| Formula | Space group | System | measured | Functional | Remark | E_form [eV atom⁻¹] |
|---|---|---|---|---|---|---|
| Mg₂TaPt₃ | P4/mmm, #123 | - | - | MACE-MPA-0 (machine-learned potential) | - | -0.80 |
| Cs₂Cu₂Cd₂SeS₃ | Cm, #8 | - | - | DFT (LDA) | - | -0.75 |
| Nb2WTiO8 | Cmmm | - | - | DFT-HSE06 | doubtful: it includes the strain energy of another functional's geometry | -2.52 |
| Al5N2PAs2 | Imm2 | - | - | DFT-PBEsol | - | -0.64 |
| In3GaSe4 | - | sheet | - | DFT-PBEsol | - | -0.49 |
| La8Sb3As2S3 | C2/m | - | - | MS1 | - | -1.73 |
| Zr2AuGe2 | P4/mbm | - | - | rev-vdW-DF2 | doubtful: it includes the strain energy of another functional's geometry | -0.61 |
| Ag₃Pd₅ | Imm2, #44 | - | - | PET-MAD-S 1.6 (machine-learned potential) | - | -0.02 |
| CdHgV2O6 | P1 | - | - | rev-vdW-DF2 | - | -1.96 |
| La₂TiZnBiAsO₂ | I2₁2₁2₁, #24 | - | - | r2SCAN+D3(BJ) | doubtful: it includes the strain energy of another functional's geometry | -1.98 |
| Ge₃N₄ | P31c, #159 | - | Ge3N4 (phase not stated): formation enthalpy = -65.3 kJ/mol (298 K) | DFT-HSE06 | doubtful: it includes the strain energy of another functional's geometry | -0.09 |
| VSn2S6 | R-3 | sheet, 1 layer | - | HSE06+D3(BJ) | doubtful: it includes the strain energy of another functional's geometry | -0.51 |
| Li4ZnN2 | R-3m | - | - | DFT-r2SCAN | - | -0.53 |
| Ta3WB4 | Cm | - | - | MACE-MPA-0 (machine-learned potential) | - | -0.73 |
| Nb₄Pd₈TlInGa₂ | Fmmm, #69 | - | - | DFT-HSE06 | doubtful: it includes the strain energy of another functional's geometry | -0.44 |
| vacancy-ordered double perovskite Rb₂TiCl₆ | - | - | formation enthalpy = -2.035 eV/atom | DFT (LDA) | - | -2.05 |
| CrIr2Ru3 | Amm2 | - | - | DFT (LDA) | doubtful: it includes the strain energy of another functional's geometry | -0.09 |
| Pt₄Cu₃AgBi₈ | P-3m1, #164 | - | - | optB88-vdW | doubtful: it includes the strain energy of another functional's geometry | 0.00 |
| Be₃ZnTeS₃ | R3m, #160 | - | - | PET-MAD-S 1.6 (machine-learned potential) | - | -0.93 |
| HfFe₅ | F-43m, #216 | - | - | DFT (LDA) | doubtful: it includes the strain energy of another functional's geometry | -0.12 |
| Fe₇Co₅Pd₂ | P4/mmm, #123 | - | - | SevenNet-0 (machine-learned potential) | - | -0.03 |
| Sc₆NiGa₅ | Cmmm, #65 | - | - | PET-OMat-S (machine-learned potential) | - | -0.57 |
| Ni₆Zn₂C | Fm-3m, #225 | - | - | DFT-PBEsol | - | -0.22 |
| MnFe₃Ni₆ | P2₁/m, #11 | - | - | DFT-HSE06 | doubtful: it includes the strain energy of another functional's geometry | -0.20 |
| orthorhombic CaGe₂O₅ | - | - | - | vdW-DF-cx | doubtful: it includes the strain energy of another functional's geometry | -2.24 |
| HgIn₂PbICl₃ | Cm, #8 | - | - | DFT-PBEsol | - | -0.76 |
| TaCr5 | Cmmm | - | - | PET-OMat-S (machine-learned potential) | - | 0.06 |
| MoW3Pt8 | Immm | - | - | DFT-PBEsol | - | -0.18 |
| SrAuP | Cmc2₁, #36 | - | - | SevenNet-l3i5 (machine-learned potential) | - | -0.83 |
| Sr₅N₂Se₂ | C2/m, #12 | - | - | MACE-MPA-0 (machine-learned potential) | - | -1.15 |
| TaMo₃Se₆Te₂ | P-6m2, #187 | - | - | DFT-HSE06 | doubtful: it includes the strain energy of another functional's geometry | -0.61 |
| Ga₈P₆AsSb | Amm2, #38 | - | - | SCAN+rVV10 | doubtful: it includes the strain energy of another functional's geometry | -0.36 |